Q: What does r2SCAN+rVV10 give for Nb$_{4}$O$_{5}$(100) (P4$_{2}$/nmc) covered by TaSi$_{2}$(10-10) (P6$_{4}$22), coincidence cell 2?
A: The work of separation is 3.49 J/m², the shortest distance across is 1.71 Å and the contact potential is -0.414 eV.

Q: What does r2SCAN+rVV10 give for TlF(100) (Pbcm) covered by TiAl$_{3}$(112) (I4/mmm) (remark: this method failed a lab check: work of separation)?
A: The work of separation is 0.676 J/m².

Task: estimate the r2SCAN+rVV10 result for AlInP$_{2}$(001) (P-4m2) [zincblende (100)] covered by FeNi(001) (P4/mmm) (remark: this method failed a lab check: work of separation).
Answer: work of separation 2.70 J/m²

Q: What does r2SCAN+rVV10 give for Cs2PtCl6(111) (Fm-3m) on Ge(111) (Fd-3m)?
A: The work of separation is 0.580 J/m², the shortest distance across is 2.22 Å and the interface dipole is 0.871 eV.

Q: What does r2SCAN+rVV10 give for BaAgP(10-10) (P6$_{3}$/mmc) covered by NbAs$_{2}$(10-1) (C2/m) (remark: this method failed a lab check: work of separation)?
A: The work of separation is 0.985 J/m².

Q: What does r2SCAN+rVV10 give for LaH$_{2}$(111) (Fm-3m) covered by ZrRu(111) (Pm-3m)?
A: The work of separation is 2.71 J/m², the shortest distance across is 1.79 Å and the contact potential is 1.53 eV.

Task: estimate the r2SCAN+rVV10 result for ZnO(11-20) (P6$_{3}$mc) covered by LaYO$_{3}$(110) (Pnma).
Answer: work of separation 1.68 J/m², shortest distance across 1.91 Å and interface dipole -1.88 eV

Task: estimate the r2SCAN+rVV10 result for P63/mmc Zr(0001) on P6/mmm VB2(10-11).
Answer: work of separation 4.65 J/m², shortest distance across 2.37 Å and contact potential -0.320 eV

Q: What does r2SCAN+rVV10 give for Ba$_{2}$BiSbO$_{6}$(11-20) (R-3) covered by Lu$_{2}$O$_{3}$(110) (Ia-3)?
A: The work of separation is 1.24 J/m², the shortest distance across is 1.99 Å and the interface dipole is -0.649 eV.

Q: What does r2SCAN+rVV10 give for YN(100) (Fm-3m) covered by Re(0001) (P6$_{3}$/mmc) (remark: this method failed a lab check: work of separation)?
A: The work of separation is 2.13 J/m².

Q: What does r2SCAN+rVV10 give for LiGa(111) (Fd-3m) covered by ZrTe(11-20) (P-6m2)?
A: The work of separation is 1.17 J/m², the shortest distance across is 2.61 Å and the contact potential is 0.569 eV.

Q: What does r2SCAN+rVV10 give for Pm-3m PrHg(110) on Pnma Cr3C2(001)?
A: The work of separation is 3.11 J/m², the shortest distance across is 2.65 Å and the contact potential is -1.31 eV.

Task: estimate the r2SCAN+rVV10 result for Sb(0001) on LiGaO2(010) (β-NaFeO2 structure) (remark: this method failed a lab check: a work of adhesion's change between two substrates).
Answer: work of separation 0.440 J/m² and work of adhesion (at most twice the metal's surface energy) 0.436 J/m²

Q: What does r2SCAN+rVV10 give for ZnS(110) (F-43m) covered by NiAl(110) (Pm-3m) (remark: this method failed a lab check: work of separation)?
A: The work of separation is 0.892 J/m².

Q: What does r2SCAN+rVV10 give for Pm-3m LaSn3(110) on Im-3m W(110)?
A: The work of separation is 2.75 J/m², the shortest distance across is 2.70 Å and the contact potential is -0.638 eV.

Task: estimate the r2SCAN+rVV10 result for WC(10-10) (P-6m2) covered by NbIr$_{3}$(110) (Pm-3m), coincidence cell 3.
Answer: work of separation 5.45 J/m², shortest distance across 1.94 Å and contact potential -0.902 eV

Task: estimate the r2SCAN+rVV10 result for P-3m1 La2O3(0001) on Cmcm La3TaO7(110).
Answer: work of separation 1.20 J/m², shortest distance across 2.24 Å and interface dipole 1.29 eV

Q: What does r2SCAN+rVV10 give for YPtSb(110) (F-43m) covered by Hf$_{3}$Si$_{2}$(111) (P4/mbm) (remark: this method failed a lab check: work of separation)?
A: The work of separation is 2.49 J/m².

Task: estimate the r2SCAN+rVV10 result for Fm-3m CaS(100) on Fd-3m C(100), fit 2.
Answer: work of separation 0.868 J/m² and shortest distance across 1.84 Å

Task: estimate the r2SCAN+rVV10 result for Ag(001) on Al2O3(01−12) (corundum structure) (remark: this method failed a lab check: a work of adhesion's change between two substrates).
Answer: work of separation 0.830 J/m², work of adhesion (at most twice the metal's surface energy) 0.826 J/m² and contact angle 111 degrees
As measured, Ag on Al2O3 (α) has a work of adhesion of 0.435 J/m² (solid metal, hydrogen atmosphere, high temperature, contact angle).

Q: What does r2SCAN+rVV10 give for Fm-3m Ac(100) on Pmc21 InGaN2(100) [wurtzite (11-20)] (remark: this method failed a lab check: work of separation)?
A: The work of separation is 3.01 J/m².

Task: estimate the r2SCAN+rVV10 result for ZnSnF$_{6}$(01-12) (R-3) covered by LaRu$_{2}$(110) (Fd-3m) (remark: this method failed a lab check: work of separation).
Answer: work of separation 2.78 J/m²

Task: estimate the r2SCAN+rVV10 result for P-3m1 CaI2(0001) on Fm-3m Mg2Si(111).
Answer: work of separation 0.240 J/m², shortest distance across 3.18 Å and interface dipole -0.392 eV

Q: What does r2SCAN+rVV10 give for Ga$_{2}$O$_{3}$(01-12) (R-3c) covered by MoO$_{2}$(10-1) (P2$_{1}$/c) (remark: this method failed a lab check: work of separation)?
A: The work of separation is 2.28 J/m².

Task: estimate the r2SCAN+rVV10 result for Pm-3m SrMg(110) on Fm-3m Ni(111), fit 2.
Answer: work of separation 2.46 J/m², shortest distance across 2.52 Å and contact potential -2.10 eV

Task: estimate the r2SCAN+rVV10 result for SnO$_{2}$(101) (P4$_{2}$/mnm) covered by MgCN$_{2}$(11-20) (R-3m), coincidence cell 3.
Answer: work of separation 1.10 J/m², shortest distance across 2.00 Å and interface dipole -1.25 eV

Task: estimate the r2SCAN+rVV10 result for PbI$_{2}$(0001) (P6$_{3}$mc) covered by BaTe$_{3}$(101) (P-42$_{1}$m).
Answer: work of separation 0.254 J/m², shortest distance across 3.24 Å and interface dipole -0.493 eV

Task: estimate the r2SCAN+rVV10 result for TaN(100) (Fm-3m) covered by Mo$_{3}$B$_{2}$(100) (P4/mbm).
Answer: work of separation 5.06 J/m², shortest distance across 2.08 Å and contact potential 0.755 eV

Task: estimate the r2SCAN+rVV10 result for P63/mmc Zr(0001) on P42/mnm GeO2(110) (remark: this method failed a lab check: work of separation).
Answer: work of separation 3.22 J/m²

Q: What does r2SCAN+rVV10 give for PdF$_{4}$(110) (Fdd2) covered by Er$_{2}$O$_{2}$Se(0001) (P-3m1)?
A: The work of separation is 2.62 J/m², the shortest distance across is 2.18 Å and the interface dipole is -4.19 eV.

Task: estimate the r2SCAN+rVV10 result for CoPt(001) (P4/mmm) covered by ZrPtGe(100) (Pnma).
Answer: work of separation 4.64 J/m², shortest distance across 2.60 Å and contact potential -1.60 eV

Task: estimate the r2SCAN+rVV10 result for KPrO$_{2}$(10-14) (R-3m) covered by ZrRh$_{3}$(110) (Pm-3m) (remark: this method failed a lab check: work of separation).
Answer: work of separation 1.71 J/m²